Computed values

- Mo (molybdenum) [Im-3m], pair of substitutional tungsten (replacing molybdenum) and interstitial hydrogen atoms, 108-site cell, 4.80 Å separation, no common host neighbours, H with 4 Mo neighbours: PBEsol on rescaled r²SCAN geometries (remark: not checked against measurements) E_bind (> 0 attractive, < 0 repulsive) 0.001 eV